Computed values

r2SCAN gives MoAlGe (space group P3212) an exothermicity of reaction with solid S of 1.75 eV per S atom and a first-step mass gain due to S uptake of 20.5 %.
r2SCAN gives Mo<sub>5</sub>As<sub>4</sub> (space group I4/m) an exothermicity of reaction with solid S of 1.29 eV per S atom and a first-step mass gain due to S uptake of 19.2 %.
r2SCAN gives Fe3GaSi2 (space group P6/mmm) (remark: the crystal is unstable) an exothermicity of reaction with solid S of 1.563 eV per S atom.
r2SCAN predicts that FeCo<sub>8</sub> (space group I4/mmm) (remark: the crystal is unstable) has an exothermicity of reaction with solid S of 1.08 eV per S atom.
r2SCAN predicts that MnCo<sub>5</sub>Ga<sub>2</sub> (space group I4/mmm) (remark: the crystal is unstable) has an exothermicity of reaction with solid S of 1.87 eV per S atom.
r2SCAN gives Fe<sub>2</sub>Ni<sub>3</sub> (space group C2/m) (remark: the crystal is unstable) an exothermicity of reaction with solid S of 1.25 eV per S atom.
r2SCAN predicts that YCo<sub>2</sub>Si<sub>2</sub> (space group I4/mmm) has an exothermicity of reaction with solid S of 2.77 eV per S atom and a first-step mass gain due to S uptake of 14.6 %.
r2SCAN gives ScNi<sub>4</sub>Au (space group F-43m) an exothermicity of reaction with solid S of 2.481 eV per S atom and a first-step mass gain due to S uptake of 4.0 %.
r2SCAN predicts that CaFe<sub>2</sub>As<sub>2</sub> (space group I4/mmm) (remark: the crystal is unstable) has an exothermicity of reaction with solid S of 2.57 eV per S atom.
r2SCAN predicts that Cu<sub>7</sub>Be (space group Fm-3m) (remark: the crystal is unstable) has an exothermicity of reaction with solid S of 2.50 eV per S atom.